Computed values

| Formula | Symmetry | Functional | Result |
|---|---|---|---|
| KLiTlBr3 | P21/m | HSE06 | calculated minimum direct energy gap 4.43 eV; calculated E_gap with SO coupling 4.19 eV; calculated direct band gap with SOC 4.19 eV |
| RbLi2PSe4 | I-42m | r2SCAN+rVV10 | atomic volume 25.4 Å³/atom |